Relaxed structures from a DFT study of SiHMe3 adsorbed on fluorinated bixbyite In2O3(111), with 3.4 bridging F per nm²

They can include metastable forms and reference structures, such as a clean host or a free molecule. Learned potentials proposed many of the starting structures, and made any amorphous part.

A slab (C3F12H10In48O66Si), relaxed in r2SCAN+rVV10 with the first 43 atoms held:
140
Lattice="14.3236 0 0 -7.1618 12.4046 0 0 0 30" pbc="T T F"
F 4.151 0.143 5.001
F 12.12 3.526 5
F 5.206 8.733 5
F -0.077 6.39 5.285
F 1.662 9.144 5.285
F -1.592 9.274 5.285
O 3.451 6.006 5.653
O -3.689 6.41 5.653
O 0.231 12.391 5.653
O 8.844 3.03 5.839
O 5.36 3.228 5.839
O 7.274 6.145 5.839
O 10.521 0.148 5.889
O 2.026 3.216 5.889
O 8.93 9.039 5.889
In -1.907 5.341 6.19
In 3.485 8.084 6.189
In -1.586 11.382 6.19
In 3.672 1.929 6.34
In 7.034 1.99 6.258
In 10.812 2.217 6.339
In 9.079 5.097 6.258
In 5.365 5.315 6.258
In 6.994 8.256 6.339
In -0.003 8.269 6.433
In 1.715 5.209 6.535
In -3.512 8.311 6.535
In 1.789 11.287 6.535
In 0.351 2.24 6.654
In -5.401 10.977 6.654
In 5.042 11.591 6.654
O 1.878 0.639 6.799
O 12.827 1.309 6.797
O 6.772 10.455 6.797
O -0.246 4.362 7.107
O 3.502 10.012 7.106
O -3.265 10.432 7.107
O 5.278 0.785 7.202
O 11.001 4.179 7.202
O 5.2 7.438 7.201
O -1.668 7.31 7.318
O 1.661 7.307 7.317
O -0.001 10.191 7.318
O 7.312 2.253 8.326
O 5.446 4.948 8.329
O 8.714 5.21 8.326
O 10.554 1.845 8.535
O 3.478 2.341 8.536
O 7.444 8.218 8.535
O 1.936 4.872 8.706
O -3.912 8.293 8.709
O 1.971 11.643 8.708
O 0.292 2.019 8.834
O -5.559 11.134 8.837
O 5.26 11.649 8.835
In 2.059 0.865 9.152
In 5.417 1.292 9.205
In 12.538 1.351 9.154
In 10.493 4.049 9.206
In 5.563 7.065 9.207
In 6.88 10.184 9.153
In 0.001 4.136 9.307
In -3.575 10.331 9.323
In 3.571 10.335 9.313
In 7.158 4.136 9.367
In 8.756 1.206 9.459
In 3.823 4.216 9.464
In 1.783 6.922 9.468
In 8.897 6.983 9.461
In -2.065 7.403 9.476
In 0.269 10.491 9.477
O -0.295 6.244 9.773
O 1.897 9.023 9.791
O -1.606 9.543 9.804
O -1.927 3.395 9.933
O 5.18 9.04 9.931
O -3.263 12.375 9.927
O 6.884 0.062 10.11
O 10.83 5.927 10.119
O 3.76 6.424 10.125
O 5.595 3.044 10.382
O 8.884 3.328 10.379
O 6.993 6.034 10.381
O 1.664 0.968 11.3
O 12.653 0.959 11.299
O 7.161 10.48 11.298
O 9.129 0.852 11.465
O 0.254 3.93 11.514
O 3.329 4.082 11.467
O 9.024 7.487 11.461
O -3.88 10.221 11.54
O 3.627 10.662 11.523
O 1.482 6.969 11.82
O -1.892 7.606 11.771
O 0.383 10.232 11.804
In -0.362 6.032 11.951
In 2.103 9.088 11.98
In -1.753 9.688 12.016
In -1.706 3.059 12.099
In 5.36 9.396 12.096
In -3.656 12.365 12.093
In -0.001 0 12.165
In 7.328 0.032 12.299
In 3.503 6.051 12.315
In 10.645 6.343 12.307
In 10.842 0.184 12.443
In 1.895 2.929 12.444
In 8.741 9.301 12.443
In 8.964 2.964 12.458
In 5.239 3.17 12.461
In 7.281 6.287 12.458
O 3.79 8.126 12.748
O -1.767 11.677 12.723
O -2.019 5.052 12.765
O 7.059 2.132 12.88
O 8.964 5.058 12.878
O 5.464 5.242 12.879
O 3.661 1.855 13.02
O 10.893 2.258 13.014
O 6.919 8.309 13.013
F 0.055 1.889 13.33
F -5.577 11.409 13.34
F 5.497 11.521 13.334
F 2.171 4.763 13.646
F -4.173 8.111 13.668
F 1.95 11.923 13.653
H -1.64 9.201 14.008
H 1.118 7.99 14.246
H 1.219 9.765 14.562
C 0.877 8.797 14.948
H -1.437 6.417 15.017
Si -0.956 8.842 15.313
C -1.64 7.178 15.777
H -2.724 7.24 15.894
H 1.454 8.593 15.853
H -1.055 11.17 16.114
C -1.404 10.206 16.489
H -2.485 10.266 16.621
H -1.209 6.829 16.718
H -0.95 10.038 17.469

A slab (C3F12H10In48O66Si), relaxed in r2SCAN+rVV10 with the first 43 atoms held:
140
Lattice="14.3236 0 0 -7.1618 12.4046 0 0 0 30" pbc="T T F"
F 4.151 0.143 5.001
F 12.12 3.526 5
F 5.206 8.733 5
F -0.077 6.39 5.285
F 1.662 9.144 5.285
F -1.592 9.274 5.285
O 3.451 6.006 5.653
O -3.689 6.41 5.653
O 0.231 12.391 5.653
O 8.844 3.03 5.839
O 5.36 3.228 5.839
O 7.274 6.145 5.839
O 10.521 0.148 5.889
O 2.026 3.216 5.889
O 8.93 9.039 5.889
In -1.907 5.341 6.19
In 3.485 8.084 6.189
In -1.586 11.382 6.19
In 3.672 1.929 6.34
In 7.034 1.99 6.258
In 10.812 2.217 6.339
In 9.079 5.097 6.258
In 5.365 5.315 6.258
In 6.994 8.256 6.339
In -0.003 8.269 6.433
In 1.715 5.209 6.535
In -3.512 8.311 6.535
In 1.789 11.287 6.535
In 0.351 2.24 6.654
In -5.401 10.977 6.654
In 5.042 11.591 6.654
O 1.878 0.639 6.799
O 12.827 1.309 6.797
O 6.772 10.455 6.797
O -0.246 4.362 7.107
O 3.502 10.012 7.106
O -3.265 10.432 7.107
O 5.278 0.785 7.202
O 11.001 4.179 7.202
O 5.2 7.438 7.201
O -1.668 7.31 7.318
O 1.661 7.307 7.317
O -0.001 10.191 7.318
O 7.311 2.244 8.329
O 5.45 4.942 8.326
O 8.712 5.206 8.326
O 10.553 1.843 8.535
O 3.48 2.338 8.536
O 7.445 8.219 8.535
O 1.931 4.872 8.709
O -3.911 8.291 8.708
O 1.97 11.647 8.706
O 0.294 2.025 8.837
O -5.561 11.136 8.835
O 5.263 11.65 8.834
In 2.059 0.867 9.153
In 5.419 1.286 9.208
In 12.54 1.352 9.152
In 10.492 4.047 9.205
In 5.566 7.064 9.205
In 6.88 10.184 9.153
In -0.003 4.144 9.323
In -3.579 10.331 9.313
In 3.575 10.338 9.306
In 7.159 4.132 9.367
In 8.757 1.204 9.464
In 3.823 4.215 9.46
In 1.779 6.916 9.475
In 8.897 6.981 9.459
In -2.062 7.394 9.477
In 0.271 10.489 9.469
O -0.303 6.244 9.805
O 1.898 9.028 9.773
O -1.605 9.537 9.791
O -1.928 3.392 9.927
O 5.181 9.04 9.932
O -3.262 12.371 9.931
O 6.876 0.047 10.125
O 10.824 5.932 10.111
O 3.77 6.418 10.118
O 5.597 3.041 10.381
O 8.885 3.325 10.382
O 6.994 6.031 10.379
O 1.663 0.963 11.298
O 12.649 0.959 11.3
O 7.162 10.479 11.299
O 9.12 0.843 11.467
O 0.245 3.935 11.54
O 3.324 4.072 11.46
O 9.017 7.481 11.465
O -3.89 10.216 11.523
O 3.627 10.661 11.513
O 1.516 6.965 11.775
O -1.894 7.622 11.805
O 0.382 10.206 11.818
In 2.116 9.077 11.95
In -0.356 6.043 12.018
In -1.764 9.682 11.98
In -1.723 3.057 12.093
In 5.363 9.4 12.098
In -3.66 12.35 12.096
In 14.32 0 12.165
In 7.327 0.009 12.315
In 3.504 6.048 12.307
In 10.627 6.332 12.299
In 10.835 0.177 12.444
In 1.894 2.92 12.443
In 8.739 9.298 12.443
In 8.955 2.953 12.461
In 5.234 3.163 12.458
In 7.27 6.283 12.457
O -2.073 5.036 12.722
O -1.775 11.624 12.748
O 3.793 8.132 12.762
O 7.048 2.112 12.879
O 8.943 5.048 12.879
O 5.457 5.235 12.877
O 3.665 1.839 13.012
O 10.882 2.244 13.02
O 6.918 8.306 13.014
F 0.066 1.871 13.34
F -5.569 11.405 13.334
F 5.494 11.509 13.33
F 1.947 11.902 13.645
F 2.223 4.734 13.668
F -4.141 8.135 13.653
H -0.002 6.356 14.024
H -0.281 9.365 14.215
H -1.868 8.582 14.57
H 2.362 7.921 14.946
C -0.852 8.769 14.937
Si 0.019 7.157 15.313
C 1.815 7.384 15.727
H 2.294 6.411 15.849
H -0.943 9.387 15.834
H -1.938 5.944 16.196
C -0.918 6.127 16.54
H -0.432 5.161 16.689
H 1.93 7.946 16.657
H -0.972 6.632 17.508

A slab (C3F12H10In48O66Si), relaxed in r2SCAN+rVV10 with the first 43 atoms held:
140
Lattice="14.3236 0 0 -7.1618 12.4046 0 0 0 30" pbc="T T F"
F 4.151 0.143 5.001
F 12.12 3.526 5
F 5.206 8.733 5
F -0.077 6.39 5.285
F 1.662 9.144 5.285
F -1.592 9.274 5.285
O 3.451 6.006 5.653
O -3.689 6.41 5.653
O 0.231 12.391 5.653
O 8.844 3.03 5.839
O 5.36 3.228 5.839
O 7.274 6.145 5.839
O 10.521 0.148 5.889
O 2.026 3.216 5.889
O 8.93 9.039 5.889
In -1.907 5.341 6.19
In 3.485 8.084 6.189
In -1.586 11.382 6.19
In 3.672 1.929 6.34
In 7.034 1.99 6.258
In 10.812 2.217 6.339
In 9.079 5.097 6.258
In 5.365 5.315 6.258
In 6.994 8.256 6.339
In -0.003 8.269 6.433
In 1.715 5.209 6.535
In -3.512 8.311 6.535
In 1.789 11.287 6.535
In 0.351 2.24 6.654
In -5.401 10.977 6.654
In 5.042 11.591 6.654
O 1.878 0.639 6.799
O 12.827 1.309 6.797
O 6.772 10.455 6.797
O -0.246 4.362 7.107
O 3.502 10.012 7.106
O -3.265 10.432 7.107
O 5.278 0.785 7.202
O 11.001 4.179 7.202
O 5.2 7.438 7.201
O -1.668 7.31 7.318
O 1.661 7.307 7.317
O -0.001 10.191 7.318
O 7.316 2.255 8.324
O 5.456 4.944 8.325
O 8.724 5.214 8.329
O 10.555 1.847 8.534
O 3.478 2.34 8.535
O 7.445 8.22 8.536
O 1.933 4.872 8.708
O -3.914 8.29 8.707
O 1.974 11.643 8.708
O 0.292 2.021 8.835
O -5.563 11.136 8.835
O 5.255 11.647 8.837
In 2.058 0.866 9.152
In 5.417 1.294 9.204
In 12.537 1.349 9.154
In 10.498 4.054 9.208
In 5.57 7.065 9.205
In 6.875 10.185 9.154
In -0.001 4.139 9.313
In -3.582 10.331 9.313
In 3.566 10.327 9.323
In 7.164 4.136 9.366
In 8.758 1.206 9.457
In 3.827 4.217 9.458
In 1.787 6.919 9.475
In 8.898 6.985 9.465
In -2.062 7.401 9.47
In 0.276 10.491 9.473
O -0.306 6.245 9.787
O 1.898 9.016 9.804
O -1.612 9.532 9.784
O -1.926 3.394 9.935
O 5.181 9.038 9.933
O -3.263 12.372 9.928
O 6.879 0.067 10.107
O 10.843 5.937 10.129
O 3.775 6.412 10.115
O 5.601 3.046 10.378
O 8.89 3.332 10.38
O 7.001 6.035 10.38
O 1.66 0.961 11.298
O 12.65 0.957 11.299
O 7.158 10.476 11.301
O 9.132 0.852 11.462
O 0.254 3.926 11.525
O 3.331 4.069 11.46
O 9.029 7.484 11.468
O -3.885 10.216 11.525
O 3.616 10.648 11.537
O 1.508 6.929 11.785
O -1.863 7.635 11.842
O 0.372 10.254 11.751
In -0.349 6.033 11.972
In 2.076 9.071 12.018
In -1.751 9.703 11.971
In -1.708 3.056 12.1
In 5.352 9.386 12.098
In -3.663 12.351 12.093
In 7.155 12.401 12.166
In 7.33 0.024 12.294
In 3.518 6.042 12.302
In 10.648 6.347 12.316
In 10.838 0.175 12.444
In 1.9 2.916 12.438
In 8.738 9.3 12.443
In 8.966 2.958 12.457
In 5.24 3.161 12.456
In 7.284 6.281 12.459
O -1.774 11.645 12.743
O -2.024 5.054 12.751
O 3.792 8.111 12.752
O 7.059 2.12 12.875
O 8.967 5.054 12.879
O 5.472 5.229 12.875
O 3.668 1.839 13.011
O 10.893 2.25 13.018
O 6.92 8.303 13.012
F 0.06 1.878 13.333
F -5.568 11.406 13.334
F 5.495 11.52 13.337
F 1.936 11.909 13.646
F 2.223 4.726 13.661
F -4.147 8.131 13.658
H 0.98 8.729 13.827
H -2.019 8.916 14.648
H -0.79 6.323 14.701
H -1.144 10.444 14.94
H 0.947 6.04 14.981
Si 0.375 8.467 15.196
C -1.238 9.401 15.249
C 0.081 6.629 15.293
H 1.827 10.157 16.234
H -0.153 6.346 16.324
H 2.575 8.558 16.305
H -1.624 9.4 16.273
C 1.632 9.097 16.407
H 1.282 8.976 17.435

A slab (C3F12H10In48O66Si), relaxed in r2SCAN+rVV10 with the first 43 atoms held:
140
Lattice="14.3236 0 0 -7.1618 12.4046 0 0 0 30" pbc="T T F"
F 4.151 0.143 5.001
F 12.12 3.526 5
F 5.206 8.733 5
F -0.077 6.39 5.285
F 1.662 9.144 5.285
F -1.592 9.274 5.285
O 3.451 6.006 5.653
O -3.689 6.41 5.653
O 0.231 12.391 5.653
O 8.844 3.03 5.839
O 5.36 3.228 5.839
O 7.274 6.145 5.839
O 10.521 0.148 5.889
O 2.026 3.216 5.889
O 8.93 9.039 5.889
In -1.907 5.341 6.19
In 3.485 8.084 6.189
In -1.586 11.382 6.19
In 3.672 1.929 6.34
In 7.034 1.99 6.258
In 10.812 2.217 6.339
In 9.079 5.097 6.258
In 5.365 5.315 6.258
In 6.994 8.256 6.339
In -0.003 8.269 6.433
In 1.715 5.209 6.535
In -3.512 8.311 6.535
In 1.789 11.287 6.535
In 0.351 2.24 6.654
In -5.401 10.977 6.654
In 5.042 11.591 6.654
O 1.878 0.639 6.799
O 12.827 1.309 6.797
O 6.772 10.455 6.797
O -0.246 4.362 7.107
O 3.502 10.012 7.106
O -3.265 10.432 7.107
O 5.278 0.785 7.202
O 11.001 4.179 7.202
O 5.2 7.438 7.201
O -1.668 7.31 7.318
O 1.661 7.307 7.317
O -0.001 10.191 7.318
O 7.309 2.254 8.325
O 5.441 4.949 8.33
O 8.709 5.209 8.324
O 10.553 1.844 8.535
O 3.477 2.339 8.537
O 7.442 8.219 8.535
O 1.935 4.872 8.707
O -3.913 8.293 8.708
O 1.972 11.644 8.708
O 0.294 2.02 8.836
O -5.557 11.133 8.837
O 5.261 11.649 8.835
In 2.06 0.863 9.155
In 5.415 1.293 9.206
In 12.539 1.351 9.152
In 10.49 4.045 9.204
In 5.558 7.066 9.208
In 6.882 10.184 9.154
In 0.001 4.138 9.313
In -3.57 10.33 9.323
In 3.573 10.336 9.312
In 7.154 4.138 9.366
In 8.753 1.207 9.459
In 3.82 4.215 9.466
In 1.779 6.921 9.469
In 8.895 6.982 9.457
In -2.066 7.399 9.473
In 0.272 10.495 9.475
O -0.293 6.245 9.785
O 1.903 9.018 9.786
O -1.6 9.541 9.803
O -1.927 3.394 9.929
O 5.181 9.04 9.934
O -3.26 12.373 9.934
O 6.878 0.066 10.115
O 10.821 5.925 10.107
O 3.755 6.424 10.13
O 5.592 3.048 10.38
O 8.88 3.329 10.378
O 6.988 6.035 10.379
O 1.667 0.963 11.302
O 12.656 0.959 11.299
O 7.165 10.478 11.299
O 9.129 0.852 11.46
O 0.252 3.934 11.526
O 3.322 4.079 11.468
O 9.015 7.483 11.462
O -3.872 10.213 11.536
O 3.63 10.663 11.524
O 1.476 6.976 11.843
O -1.912 7.601 11.75
O 0.404 10.25 11.778
In -0.371 6.04 11.973
In 2.106 9.088 11.972
In -1.736 9.668 12.016
In -1.708 3.058 12.094
In 5.364 9.399 12.1
In -3.648 12.347 12.099
In -7.16 12.402 12.166
In 7.328 0.026 12.303
In 3.497 6.05 12.318
In 10.632 6.336 12.294
In 10.843 0.188 12.439
In 1.895 2.918 12.443
In 8.748 9.3 12.443
In 8.961 2.958 12.456
In 5.237 3.169 12.46
In 7.273 6.287 12.457
O -2.04 5.048 12.744
O 3.789 8.128 12.755
O -1.763 11.631 12.754
O 7.053 2.125 12.876
O 8.953 5.054 12.875
O 5.457 5.241 12.88
O 3.669 1.842 13.011
O 10.892 2.258 13.012
O 6.922 8.31 13.017
F 0.063 1.881 13.334
F -5.567 11.405 13.337
F 5.5 11.518 13.333
F -4.125 8.129 13.648
F 2.189 4.75 13.658
F 1.952 11.961 13.659
H -0.808 8.864 13.782
H 0.469 6.198 14.666
H 2.091 8.612 14.781
H -1.296 6.184 14.934
H 1.428 10.235 15.083
Si -0.362 8.495 15.186
C -0.351 6.631 15.254
C 1.36 9.182 15.368
H -2.619 8.898 16.064
H -1.628 10.355 16.191
H -0.17 6.306 16.283
C -1.621 9.27 16.307
H 1.686 9.099 16.409
H -1.414 9.042 17.355

A slab (C3F12H10In48O66Si), relaxed in r2SCAN+rVV10 with the first 43 atoms held:
140
Lattice="14.3236 0 0 -7.1618 12.4046 0 0 0 30" pbc="T T F"
F 4.151 0.143 5.001
F 12.12 3.526 5
F 5.206 8.733 5
F -0.077 6.39 5.285
F 1.662 9.144 5.285
F -1.592 9.274 5.285
O 3.451 6.006 5.653
O -3.689 6.41 5.653
O 0.231 12.391 5.653
O 8.844 3.03 5.839
O 5.36 3.228 5.839
O 7.274 6.145 5.839
O 10.521 0.148 5.889
O 2.026 3.216 5.889
O 8.93 9.039 5.889
In -1.907 5.341 6.19
In 3.485 8.084 6.189
In -1.586 11.382 6.19
In 3.672 1.929 6.34
In 7.034 1.99 6.258
In 10.812 2.217 6.339
In 9.079 5.097 6.258
In 5.365 5.315 6.258
In 6.994 8.256 6.339
In -0.003 8.269 6.433
In 1.715 5.209 6.535
In -3.512 8.311 6.535
In 1.789 11.287 6.535
In 0.351 2.24 6.654
In -5.401 10.977 6.654
In 5.042 11.591 6.654
O 1.878 0.639 6.799
O 12.827 1.309 6.797
O 6.772 10.455 6.797
O -0.246 4.362 7.107
O 3.502 10.012 7.106
O -3.265 10.432 7.107
O 5.278 0.785 7.202
O 11.001 4.179 7.202
O 5.2 7.438 7.201
O -1.668 7.31 7.318
O 1.661 7.307 7.317
O -0.001 10.191 7.318
O 7.312 2.251 8.326
O 5.471 4.963 8.336
O 8.734 5.238 8.343
O 10.546 1.835 8.526
O 3.487 2.36 8.526
O 7.459 8.217 8.562
O 1.941 4.881 8.706
O -3.916 8.278 8.722
O 1.961 11.634 8.708
O 0.291 2.022 8.822
O -5.567 11.145 8.825
O 5.256 11.647 8.829
In 2.065 0.878 9.14
In 12.536 1.35 9.134
In 5.421 1.299 9.207
In 10.489 4.035 9.198
In 5.584 7.071 9.211
In 6.88 10.189 9.151
In 0.002 4.137 9.302
In -3.579 10.343 9.301
In 3.566 10.333 9.308
In 7.179 4.147 9.366
In 8.748 1.191 9.457
In 3.836 4.228 9.461
In 1.788 6.921 9.471
In 8.911 6.999 9.55
In -2.065 7.397 9.477
In 0.256 10.475 9.48
O -0.302 6.251 9.786
O 1.886 9.023 9.791
O -1.613 9.515 9.806
O -1.928 3.389 9.921
O 5.177 9.044 9.924
O -3.262 12.395 9.916
O 6.869 0.038 10.119
O 10.843 5.91 10.133
O 3.776 6.43 10.125
O 5.615 3.057 10.377
O 8.888 3.304 10.368
O 7.038 6.06 10.403
O 12.635 0.943 11.272
O 1.65 1 11.265
O 7.154 10.489 11.298
O -3.923 10.241 11.44
O 9.106 0.818 11.463
O 0.282 3.923 11.476
O 3.352 4.088 11.464
O 3.611 10.652 11.512
O 9.122 7.463 11.627
O 1.494 6.961 11.812
O 0.341 10.184 11.835
O -1.901 7.592 11.868
In -0.333 6.011 11.964
In 2.087 9.083 11.978
In -1.845 9.664 12.004
In -0.011 0.021 12.136
In -1.683 3.008 12.082
In 5.34 9.395 12.088
In -3.688 12.349 12.091
In 3.512 6.051 12.321
In 10.681 6.173 12.296
In 0.14 12.376 12.316
In 10.827 0.164 12.446
In 1.906 2.927 12.416
In 8.936 2.885 12.441
In 5.24 3.158 12.456
In 7.291 6.274 12.494
In 8.711 9.367 12.46
O -1.809 11.609 12.744
O -1.955 4.974 12.751
O 3.769 8.129 12.759
O 7.028 2.07 12.878
O 8.934 4.962 12.857
O 5.471 5.229 12.89
O 3.661 1.843 12.996
O 10.887 2.233 13.003
O 6.89 8.299 12.971
F 0.014 1.911 13.301
F 5.486 11.52 13.315
F -5.569 11.556 13.292
F 2.16 4.756 13.626
F 1.942 11.889 13.639
F -4.256 9.034 13.934
H -3.539 6.707 14.226
H 8.118 7.475 15.178
H 10.508 3.97 15.258
H 7.976 5.692 15.262
Si 10.312 6.406 15.645
C 8.457 6.573 15.695
H -2.348 4.611 15.988
C 10.886 4.674 16.003
H -3.465 8.689 16.352
H -2.071 7.621 16.587
H 8.117 6.653 16.732
C -3.156 7.694 16.676
H 10.542 4.346 16.987
H -3.412 7.572 17.731

A slab (C3F12H10In48O66Si), relaxed in r2SCAN+rVV10 with the first 43 atoms held:
140
Lattice="14.3236 0 0 -7.1618 12.4046 0 0 0 30" pbc="T T F"
F 4.151 0.143 5.001
F 12.12 3.526 5
F 5.206 8.733 5
F -0.077 6.39 5.285
F 1.662 9.144 5.285
F -1.592 9.274 5.285
O 3.451 6.006 5.653
O -3.689 6.41 5.653
O 0.231 12.391 5.653
O 8.844 3.03 5.839
O 5.36 3.228 5.839
O 7.274 6.145 5.839
O 10.521 0.148 5.889
O 2.026 3.216 5.889
O 8.93 9.039 5.889
In -1.907 5.341 6.19
In 3.485 8.084 6.189
In -1.586 11.382 6.19
In 3.672 1.929 6.34
In 7.034 1.99 6.258
In 10.812 2.217 6.339
In 9.079 5.097 6.258
In 5.365 5.315 6.258
In 6.994 8.256 6.339
In -0.003 8.269 6.433
In 1.715 5.209 6.535
In -3.512 8.311 6.535
In 1.789 11.287 6.535
In 0.351 2.24 6.654
In -5.401 10.977 6.654
In 5.042 11.591 6.654
O 1.878 0.639 6.799
O 12.827 1.309 6.797
O 6.772 10.455 6.797
O -0.246 4.362 7.107
O 3.502 10.012 7.106
O -3.265 10.432 7.107
O 5.278 0.785 7.202
O 11.001 4.179 7.202
O 5.2 7.438 7.201
O -1.668 7.31 7.318
O 1.661 7.307 7.317
O -0.001 10.191 7.318
O 7.295 2.258 8.357
O 5.461 4.96 8.364
O 8.735 5.235 8.359
O 10.533 1.847 8.543
O 3.483 2.345 8.581
O 7.468 8.218 8.575
O -3.909 8.274 8.739
O 1.953 11.646 8.71
O 0.292 2.025 8.847
O 1.922 4.889 8.752
O -5.55 11.12 8.846
O 5.239 11.653 8.827
In 2.053 0.857 9.149
In 12.534 1.351 9.132
In 6.853 10.201 9.094
In 5.41 1.303 9.216
In 10.478 4.014 9.187
In 5.61 7.076 9.195
In -0.01 4.143 9.332
In -3.564 10.323 9.298
In 3.558 10.332 9.297
In 7.164 4.154 9.391
In -2.049 7.34 9.381
In 8.739 1.194 9.462
In 3.812 4.221 9.528
In 1.777 6.931 9.481
In 0.266 10.48 9.459
In 8.911 7 9.55
O 1.875 9.03 9.808
O -1.937 3.396 9.938
O -0.332 6.268 9.94
O 5.171 9.043 9.93
O -1.599 9.416 9.875
O -3.254 12.344 9.948
O 6.839 0.02 10.146
O 10.851 5.93 10.129
O 3.808 6.436 10.095
O 5.569 3.079 10.423
O 8.886 3.362 10.426
O 7.078 6.095 10.445
O 7.122 10.527 11.232
O 1.66 0.938 11.316
O 12.611 0.933 11.28
O 9.093 0.846 11.471
O 0.272 3.879 11.545
O 3.587 10.675 11.507
O 3.284 4.174 11.606
O -3.858 10.18 11.577
O 9.229 7.466 11.73
O 1.596 6.954 11.796
O 0.373 10.225 11.856
In 2.104 9.094 11.996
In -1.722 9.797 11.976
In -1.701 2.992 12.091
In -0.198 5.923 12.134
In 5.332 9.454 12.078
In -3.651 12.358 12.102
In 14.285 0.017 12.162
In 10.569 5.933 12.238
In 3.653 6.174 12.223
In 7.315 0.021 12.35
F -1.746 7.712 12.329
In 8.623 9.407 12.265
In 10.817 0.176 12.449
In 1.894 2.839 12.47
In 8.92 2.871 12.488
In 5.231 3.177 12.51
In 7.274 6.291 12.54
O -2.012 5.007 12.697
O 3.817 8.19 12.812
O -1.785 11.665 12.839
O 7.017 2.094 12.927
O 5.479 5.261 12.929
O 3.692 1.824 12.998
O 10.879 2.243 13.027
O 8.87 4.954 12.983
O 6.927 8.343 12.951
F -0.037 1.834 13.346
F -5.624 11.371 13.332
F 5.488 11.469 13.323
F 1.943 11.934 13.67
F 1.925 4.128 14.123
H 0.449 9.097 14.247
H 1.001 5.185 14.34
O 0.325 5.951 14.268
H -2.142 7.699 14.843
H 2.002 8.455 14.844
C 0.948 8.619 15.098
Si 0.117 7.01 15.55
C -1.717 7.256 15.748
H -2.218 6.301 15.92
H 0.921 9.348 15.911
H -1.947 7.92 16.584
H 1.969 6.041 16.858
C 0.907 6.226 17.034
H 0.436 5.269 17.268
H 0.821 6.869 17.913
